First-principles data

| Formula | Theory | Remark | Result |
|---|---|---|---|
| the asymmetric 40.5° grain boundary (5 -14 3)/(-5 -13 6) (Σ23) in L12 Al3Sc | DFT (r2SCAN) | - | largest interstitial site radius, center to nearest nucleus 2.35 Å |
| (10-13) twin interface in MoP (WC type) | DFT (r2SCAN) | - | distance from the centre of the largest interstitial void to the nearest atomic nucleus 2.22 Å |
| the (43-74) twin boundary in hcp Ru | DFT (r2SCAN) | a lower structure may exist; may depend on the cell's size | distance from the centre of the largest interstitial void to the nearest atomic nucleus 2.03 Å |
| (32-53) twin interface in TaN (WC type) | DFT (r2SCAN) | a lower structure may exist | distance from the centre of the largest interstitial void to the nearest atomic nucleus 2.10 Å |
| Σ83(735)[11-2] symmetric tilt grain boundary in fcc silver | DFT (r2SCAN) | - | distance from the centre of the largest interstitial void to the nearest atomic nucleus 2.32 Å |
| the Σ35 (513)[11-2] symmetric tilt grain boundary in fcc Rh | DFT (r2SCAN) | - | distance from the centre of the largest interstitial void to the nearest atomic nucleus 2.01 Å |
| asymmetric 40.5° grain boundary (5 -14 3)/(-5 -13 6) (Σ23) in CsCl-type IrAl | DFT (r2SCAN) | - | largest interstitial site radius, center to nearest nucleus 2.22 Å |
| the asymmetric 90° grain boundary (1 0 1)/(1 1 -2) in MnP-type RhSi | DFT (r2SCAN) | - | largest interstitial site radius, center to nearest nucleus 2.18 Å |
| Σ43 (335)[1-10] symmetric tilt grain boundary in diamond-cubic Ge | DFT (r2SCAN) | may depend on the cell's size | distance from the centre of the largest interstitial void to the nearest atomic nucleus 2.98 Å |
| Σ37 (743)[-111] symmetric tilt grain boundary in bcc Ta | DFT (r2SCAN) | may depend on the cell's size | distance from the centre of the largest interstitial void to the nearest atomic nucleus 2.03 Å |
| the Σ5 (210)[001] symmetric tilt grain boundary in CsCl-type NiAl | DFT (r2SCAN) | - | distance from the centre of the largest interstitial void to the nearest atomic nucleus 1.98 Å |
| Σ21 (4-21)[11-2] symmetric tilt grain boundary in bcc Nb | DFT (r2SCAN) | - | distance from the centre of the largest interstitial void to the nearest atomic nucleus 2.21 Å |
| Σ85 (13 1 0)[001] symmetric tilt grain boundary in bcc W | DFT (r2SCAN) | - | distance from the centre of the largest interstitial void to the nearest atomic nucleus 2.37 Å |
| the Σ85 (11 7 0)[001] symmetric tilt grain boundary in bcc Mo | DFT (r2SCAN) | - | distance from the centre of the largest interstitial void to the nearest atomic nucleus 2.07 Å |
| Σ83 (119)[1-10] symmetric tilt grain boundary in rock-salt TiC | DFT (r2SCAN) | a lower structure may exist | distance from the centre of the largest interstitial void to the nearest atomic nucleus 2.43 Å |
| Σ35 (513)[11-2] symmetric tilt grain boundary in CsCl-type RuAl | DFT (r2SCAN) | - | distance from the centre of the largest interstitial void to the nearest atomic nucleus 2.22 Å |
| [1-100]-tilt (11-25) symmetric grain boundary in hexagonal close-packed titanium | DFT (r2SCAN) | r2SCAN puts another bulk phase lower; a lower structure may exist; may depend on the cell's size; the boundary is a wide layer | distance from the centre of the largest interstitial void to the nearest atomic nucleus 2.08 Å |
| Σ3 (11-1)//(-1-15) asymmetric [1-10] tilt boundary of a rock-salt TiN bicrystal | DFT (r2SCAN) | a lower structure may exist | distance from the centre of the largest interstitial void to the nearest atomic nucleus 1.98 Å |
| Σ21 (4-21)[11-2] symmetric tilt grain boundary in rock-salt ZrN | DFT (r2SCAN) | - | distance from the centre of the largest interstitial void to the nearest atomic nucleus 2.15 Å |
| the Σ49 (853)[-111] symmetric tilt grain boundary in fcc Ir | DFT (r2SCAN) | - | distance from the centre of the largest interstitial void to the nearest atomic nucleus 2.25 Å |
| [1-210]-tilt (30-34) symmetric grain boundary in hexagonal close-packed rhenium | DFT (r2SCAN) | may depend on the cell's size | distance from the centre of the largest interstitial void to the nearest atomic nucleus 2.05 Å |
| [1-100]-tilt (22-45) symmetric grain boundary in hexagonal close-packed zirconium | DFT (r2SCAN) | r2SCAN puts another bulk phase lower; may depend on the cell's size; the boundary is a wide layer | distance from the centre of the largest interstitial void to the nearest atomic nucleus 2.27 Å |
| asymmetric (-7 -3 2)/(1 -3 2) grain boundary with 83° misorientation in θ-CuAl2 | DFT (r2SCAN) | - | largest interstitial site radius, center to nearest nucleus 2.18 Å |
| the Σ53 (720)[001] symmetric tilt grain boundary in fcc Cu | DFT (r2SCAN) | - | distance from the centre of the largest interstitial void to the nearest atomic nucleus 2.04 Å |